L10 FePd (P4/mmm) by vdW-DF-cx => magnetic moment 1.6 Bohr magnetons per atom [measured: FePd (disordered fcc, Fm-3m): saturation moment per atom 1.5 μB (298 K, atomically disordered)]
FePdS$_2$ (P$\bar{6}$m2), on the lattice of VPdS2 by DFT-r2SCAN => magnetic moment 0.6 Bohr magnetons per atom
WCr2PtC (P4/mmm), +1% biaxial strain in the (001) plane by r²SCAN+rVV10 => magnetic moment 0.0 Bohr magnetons per atom
CoGaGe (P4/nmm) by WC => magnetic moment 0.1 Bohr magnetons per atom
Fe$_2$Ni$_2$OsIr$_7$ (Cmm2) by DFT (LDA) => magnetic moment 0.4 Bohr magnetons per atom
In2RuAlO6 (R-3) by rSCAN => magnetic moment 0.1 Bohr magnetons per atom
CoRu$_2$Sb (Fm$\bar{3}$m), +3% biaxial strain in the (111) plane, other dimensions held by v2-sregTM => magnetic moment 0.5 Bohr magnetons per atom
Co$_2$Pt$_3$Ni$_2$ (R3m) by DFT-PBEsol => magnetic moment 0.8 Bohr magnetons per atom
Pb$_2$CoTeO$_6$ (R$\bar{3}$), +3.6% uniaxial strain along [0001] by DFT (LDA) => magnetic moment 0.3 Bohr magnetons per atom
Y$_3$Co$_3$Sn (Cmcm) by DFT-HSE06 (remark: doubtful: the cell isn't fully relaxed) => magnetic moment 0.6 Bohr magnetons per atom
FeSi-type manganese monosilicide by PBEsol+SOC => magnetic moment 0.5 Bohr magnetons per atom [measured: saturation moment per atom 0.2 μB (magnetization measurement)]
Mn$_6$ZnSn (P$\bar{6}$m2) by BEEF-vdW (remark: not the ground state) => magnetic moment 1.1 Bohr magnetons per atom